TiTaWAl5 (space group P4/mmm, #123) was studied in GGA-PBEsol, where its C33 equals 204.3 GPa, its C44 equals 94.53 GPa and its Poisson's ratio νH in the Hill approximation equals 0.304. As measured, unstrained CdSe (zincblende, F-43m) has a hole mobility of 10 cm²/(V s) (intrinsic). As measured, unstrained CdSe (β, F-43m) has an electron mobility of 500 cm²/(V s) (single crystal, 300 K, largest measured, nearly pure). Within PBEsol on HSE06 bands + SOC, zinc-blende CdSe (space group F-43m) (-1.6% biaxial strain in the (001) plane) is found to have an electron mobility averaged over all directions at 300 K of 763.7 cm² V⁻¹ s⁻¹, a mean electron mobility in the plane of strain at 300 K of 765.6 cm² V⁻¹ s⁻¹, an electron mobility μ⊥ (perpendicular to the strained plane, T = 300 K) of 759.9 cm² V⁻¹ s⁻¹, a hole mobility μh at 300 K (averaged over directions) of 61.97 cm² V⁻¹ s⁻¹, a μp (∥ strained plane, avg., 300 K) of 68.73 cm² V⁻¹ s⁻¹ and a hole mobility perpendicular to the strained plane at 300 K of 48.46 cm² V⁻¹ s⁻¹.